First-principles data

[PBE+D3(BJ)] Cs2RbInF6 (space group Fm-3m), -3% uniaxial strain along [111]: electron effective mass m* = 0.51 m_0
[PBE+D3(BJ)] ScInO3 (space group P3m1, No. 156): electron effective mass m* = 0.29 m_0
[r2SCAN] WO3 (space group P-421m) (remark: doubtful): electron effective mass m* = 0.38 m_0; vs lab value: WO3 (P21/c): electron mass 0.9 m_e (298 K, approximate value)
[PBEsol] LiNbO3-type lithium tantalate, uniaxial [11-20] strain of +2%: electron effective mass m* = 0.82 m_0